Simulation summary

At the SG4 level, W3TiN4 (space group Pm) shows a DOS within ~0.2 eV of EF of 0.211 states/eV per atom.
At the r2SCAN level, Ir2PdGa3 (space group P4/mmm) (+3% shear strain between [100] and [001]) shows a DOS within ~0.2 eV of EF of 0.220 states/eV per atom, a strain energy of 1.850 meV atom⁻¹ and a shear stress component of 1.506 GPa.